First-principles data

* O10 Sc2 Si3 Sr1 in P2_1/m, #11: r2SCAN energy above the hull (EAH) 0.0 meV per atom, E_coh 6.66 eV atom⁻¹, crystallographic density D_x 3.63 g cm⁻³
* Ba1 O3 V1 in P1, #1: r2SCAN+U energy above the hull (EAH) 63 meV per atom, crystallographic density D_x 6.02 g cm⁻³
* Ca3Lu4O9 in R3: r2SCAN energy above the hull (EAH) 96 meV per atom, E_coh 6.59 eV atom⁻¹, crystallographic density D_x 6.96 g cm⁻³
* Mg2 O3 Zn1 in P-3m1, #164: r2SCAN energy above the hull (EAH) 34 meV per atom, E_coh 4.73 eV atom⁻¹, crystallographic density D_x 4.75 g cm⁻³
* LiZn(CO3)(OH) in Pmn21: r2SCAN energy above the hull (EAH) 0.0 meV per atom, E_coh 4.70 eV atom⁻¹, crystallographic density D_x 2.98 g cm⁻³
* Au1 Cr1 Se4 in P2/m, #10: r2SCAN energy above the hull (EAH) 0.0 meV per atom, E_coh 3.25 eV atom⁻¹, crystallographic density D_x 6.89 g cm⁻³, heat of formation with spin-orbit effects included -0.413 eV atom⁻¹
* SrB4O6F2 in P-1: r2SCAN energy above the hull (EAH) 4 meV per atom, E_coh 6.45 eV atom⁻¹, crystallographic density D_x 2.77 g cm⁻³
* Ga2 Ge1 S6 Sn1 in Fdd2, #43: r2SCAN+rVV10 energy above the hull (EAH) 48 meV per atom, E_coh 3.80 eV atom⁻¹, crystallographic density D_x 3.68 g cm⁻³, heat of formation with spin-orbit effects included -0.590 eV atom⁻¹; vs experimental value: density 3.651 g/cm³ (orthorhombic, calculated from X-ray cell)
* F6 Ti1 Tl2 in P-3m1, #164: r2SCAN energy above the hull (EAH) 0.0 meV per atom, E_coh 4.57 eV atom⁻¹, crystallographic density D_x 6.53 g cm⁻³, heat of formation with spin-orbit effects included -2.954 eV atom⁻¹
* LiAs in P21/c: r2SCAN energy above the hull (EAH) 0.0 meV per atom, E_coh 2.80 eV atom⁻¹, crystallographic density D_x 3.76 g cm⁻³; vs experimental value: density 3.77 g/cm³ (monoclinic, X-ray)
* Fe1 Mg1 O10 Ti4 in Amm2, #38: r2SCAN+U energy above the hull (EAH) 1 meV per atom, crystallographic density D_x 3.89 g cm⁻³; vs experimental value: Mg0.5Fe0.5Ti2O5 (alloy, pseudobrookite, Cmcm): density 3.904 g/cm³ (X-ray)
* Ir1 O6 Sn1 Sr1 in P-31c, #163: r2SCAN energy above the hull (EAH) 29 meV per atom, E_coh 4.93 eV atom⁻¹, crystallographic density D_x 6.29 g cm⁻³, heat of formation with spin-orbit effects included -1.692 eV atom⁻¹